the Si adatom on Si-terminated B20 RhSi(110), ideal cut, lowest-energy termination by RPBE (remark: not checked against measurements) → 300 °C effective formation energy referred to the bulk crystal at stoichiometry 0.65 eV
adsorbed Si atom on Si-terminated LaSi₂(101) (ThSi₂ structure), most stable rearrangement of the surface atoms found with 1×1 periodicity by r2SCAN (remark: not checked against measurements) → 300 °C effective formation energy referred to the bulk crystal at stoichiometry 0.26 eV